Simulation summary

Calculations on Sn<sub>2</sub>Mn<sub>2</sub>Sm [I4/mmm] with PBEsol+SOC (remark: not the ground state) yield a computed band-gap energy of 0.00 eV.

Calculations on TiCdTeO<sub>6</sub> [P-31m] with r2SCAN yield a mass per unit volume of 5.497 g/cm^3, a mean NN distance of 1.984 angstrom, an a of 5.253 angstrom and a lattice parameter c of 9.705 angstrom.

With HSE03, we obtain for CdN3 [P21/c] (at 12 GPa) a computed band-gap energy of 0.77 eV.

Calculations on MgBe<sub>2</sub>BaB<sub>2</sub>O<sub>6</sub>F<sub>2</sub> [P-3] with PET-OMat-S (machine-learned potential) yield a C44 of 47.60 GPa, a VRH Poisson's ratio of 0.218, a v<sub>L</sub> (polycrystal) of 7.137 km s⁻¹, a polycrystalline transverse sound velocity of 4.284 km s⁻¹ and an elastic Debye temperature θ<sub>D</sub> of 643.6 K.